Calculated properties

| compound | symmetry | theory | result |
|---|---|---|---|
| Cs5Ac2F12 | C2/m, no. 12 | DFT (r2SCAN) | energy of formation -3.39 eV per atom |
| LiPt2CdH | P4/mmm, no. 123 | DFT (r2SCAN) | interband ε2 (0.5 eV) 23; interband ε2 (0.75 eV) 10; interband ε2 (1 eV) 6.6; interband ε2 (1.25 eV) 6.2; interband ε2 (1.5 eV) 6.9; interband ε2 (2 eV) 13 |
| TmNi4B | P6/mmm, no. 191 | DFT (r2SCAN) | energy of formation -0.51 eV per atom |
| La2AgBi4 | P-4m2, no. 115 | r²SCAN+rVV10 | plasma frequency 4.65 eV; rms Fermi velocity 7.61 ×10⁵ m/s; resistivity times mean free path 19.2 ×10⁻¹⁶ Ω m²; lowest plasma frequency 2.28 eV; highest plasma frequency 5.47 eV; resistivity times mean free path along best axis 14.4 ×10⁻¹⁶ Ω m² |
| BaAg3 | Pnma, no. 62 | DFT (r2SCAN) | mean Bader charge (Ba) 1.25 e; mean Bader charge (Ag) -0.42 e |
| Ti2CAs | R3m, no. 160 | DFT (r2SCAN) | colour CIELAB (L*) 75; colour CIELAB (a*) 2; colour CIELAB (b*) 1; colour CIELAB (C*) 3 |
| Ti2V2O7 | P1 | r²SCAN+U | nearest neighbours (V–O) 1.78 Å; nearest neighbours (Ti–O) 1.80 Å |
| YZrP | I4/mmm, no. 139 | DFT (r2SCAN) | colour CIELAB (L*) 74; colour CIELAB (a*) 0.00; colour CIELAB (b*) 4; colour CIELAB (C*) 4 |
| HfNiZn5 | P4/mmm, no. 123 | DFT (r2SCAN) | mean interband ε2 from 800 to 2500 nm 33 |
| C14H12F2MnO6 | P2_1/c, no. 14 | r²SCAN+rVV10 | bulk modulus 21 GPa |
| HfCo2Pd | P4/mmm, no. 123 | DFT (r2SCAN) | absorption of a small sphere in water (400 to 700 nm) 8.2 μm²/μm³; absorption of a small sphere in water (700 to 1350 nm) 3.3 μm²/μm³ |
| Cs2Rb2ZnAs2 | R-3m, no. 166 | hybrid DFT (HSE06) | calculated least direct gap 1.50 eV; calculated band gap with spin-orbit coupling 1.26 eV |
| C16H11N3 | P-1, no. 2 | r²SCAN+rVV10 | energy of formation 0.05 eV per atom |
| μ-Ta7Co6 | - | DFT (r2SCAN) | field gradient Vzz (Co) -1.69 ×10²¹ V/m²; field gradient's asymmetry (Co) 0.52; quadrupole coupling size (Co) 17.1 MHz; highest NQR line (Co) 3.57 MHz |
| Nb2BAs | P63/mmc | DFT (r2SCAN) | shear modulus 129 GPa; Young's modulus 319 GPa; Poisson ratio 0.23; density 7.57 g/cm³; hydrostatic bulk modulus 198 GPa; universal anisotropy index 0.54 |
| Cs2YZn3F12 | R-3m, no. 166 | DFT (r2SCAN) | plasma frequency 1.35 eV; rms Fermi velocity 2.47 ×10⁵ m/s; resistivity times mean free path 67.4 ×10⁻¹⁶ Ω m²; lowest plasma frequency 0.09 eV; highest plasma frequency 1.66 eV; resistivity times mean free path along best axis 45.1 ×10⁻¹⁶ Ω m² |